compound  symmetry  system  method  remark  result
diamond cubic Si  Fd-3m  Zn on Si's site next to interstitial Cr, charge -1, spin 5/2, about C3v symmetry  DD-PBE0 on HSE06 geometries  -  total chromium spin population 3.60 electrons; total silicon spin population 1.34 electrons; total zinc spin population 0.06 electrons
HfZrO₄  P1̄  interstitial manganese atom, ordered alloy, elemental reference states for all atomic chemical potentials  r2SCAN with HSE06 band edges  a lower state may be missing; not checked against measurements  midgap formation energy 0.67 eV; thermodynamically stable charge state at EF = E_VBM + Eg/2 2 e
Cu  Fm3̄m  substitutional Si-Ti pair (both on Cu sites), separated by 4.43 Å, their lattice sites by 4.37 Å, 2 host atoms adjacent to both, 108-site supercell  r²SCAN  this method missed its lab check on indium's pairs in Cu and Ag  binding energy Eb (positive values indicate an attractive interaction) 0.005 eV
an intermediate of the gas-phase ligand exchange PtCl2(CO)2 + GeH4 → PtHCl(CO)2 + GeH3Cl  -  singlet, whose only reacting bonds are the old Pt-Cl and the new Pt-H  ωB97X-D3(BJ)  -  d(Ge–Cl) for the bond formed by the reaction 3.08 Å; Ge-Cl Mayer bond order (bond formed by the reaction) 0.11